First-principles data

Compound & Space group & Method & Volume [Å³/atom] \\
\hline
TiTcO4 & Pnc2 & r²SCAN & 10.6 \\
YNiAuZn3 & R3m, no. 160 & r²SCAN & 15.5 \\
Pb2TiO6 & P42/mnm, no. 136 & r2SCAN+U+rVV10 & 12.7 \\
CdAlGeAs3 & Pc, no. 7 & r2SCAN+rVV10 & 24.1 \\
Co3B2 & P63/mmc, no. 194 & r²SCAN & 8.7 \\
Pd2In & Pnma, no. 62 & r2SCAN+rVV10 & 16.3 \\
SrGa2BiAs & P21/m & r2SCAN+rVV10 & 27.4 \\
FeVO(PO4) & C2/c, no. 15 & r2SCAN+U & 11.2 \\
NaCoTaO4 & P1, no. 1 & r2SCAN+U & 11.3 \\
AgSb3Te2 & P-3m1 & r2SCAN+rVV10 & 28.0 \\
Ca2PtGeP4 & P1, no. 1 & r²SCAN & 21.2 \\
Ba2Mg3O5 & Cmcm, no. 63 & r²SCAN & 14.4 \\
Ti2CrGa5 & P4/mmm, no. 123 & r²SCAN & 15.0 \\
FePdF6 & C2/c, no. 15 & r2SCAN+U & 12.6 \\
Al2HfSe5 & P21/m, no. 11 & r2SCAN+rVV10 & 24.0 \\
SrCu4O3 & I41/amd, no. 141 & r²SCAN & 13.2 \\